Simulation summary

A potassium substitutional on silicon in zinc blende silicon carbide (q = +1, 2 unpaired spins, without phonon-carrier scattering) was studied in HSE06 (partly with r2SCAN force constants) + T-matrix and Boltzmann transport (remark: the same calculation in r2SCAN missed its lab check on dopants that give free carriers; the defect's scattering is probably a little low; leaves out scattering by the defect's spin or reorientation; may not be converged in the phonon mesh; rough, as it's largely extrapolated to long waves), where its lattice thermal conductivity at 300 K for a defect concentration of 1 × 10²¹ cm⁻³ equals 71.8 W/(m·K).